Simulation summary

## pristine Rh(111), ordered monolayer of the alkyne C12H5F17 (R-C≡CH → RCC* + ½ H2, R = 1H,1H,2H,2H-perfluorodecyl), 2.3 molecules per square nanometre, with 1 in the computational cell
rev-vdW-DF2 results
remark: this kind of calculation missed its lab check; such tilts were far too large
off-normal tilt of the molecular chains: 55 °

## H-terminated Ge(111) (one H per surface Ge atom), ordered monolayer of the alkene C14H28 (Ge-H* + R-CH=CH2 → Ge-CH2CH2R*, R = dodecyl), 3.61 molecules per square nanometre, with 1 in the computational cell
rev-vdW-DF2 results
remark: this kind of calculation missed its lab check; such tilts were far too large
off-normal tilt of the molecular chains: 51 °

## bare Pt(111), ordered monolayer of the phosphonic acid C8H19O3P (R-PO(OH)2 → RPO3H* + ½ H2, R = octyl), 3.75 molecules per nm², 1 per cell
rev-vdW-DF2 results
remark: this kind of calculation missed its lab check; such tilts were far too large
off-normal tilt of the molecular chains: 52 °